formula	symmetry	system	experiment	functional	result
C16 Zr2Ni	I4/mcm	-	bulk modulus = 119 GPa (CuAl2 (C16) type, extrapolated to 0 K)	PBE	incompressibility 119 GPa
trigonal TiCrAs$_{2}$	P$\bar{3}$m1, #164	double counting: fixed, kelvin: 600	-	PBEsol+DMFT at 600 K with a fixed double counting, paramagnetic	gap in the paramagnetic DMFT spectral function 0.0 eV; largest long-lived local moment along one axis in paramagnetic DMFT 3.1 μB; largest DMFT instantaneous local moment m$_{inst}$ along the spin quantisation axis 3.36 μB